DFT (r2SCAN) gives LiEu(SO4)2 [P-4n2, No. 118] a site moments (Eu) of 6.08 μB.
DFT (r2SCAN) gives CoNiCu [P4/nmm, No. 129] a site moments (Co) of 1.98 μB and a site moments (Ni) of 0.61 μB.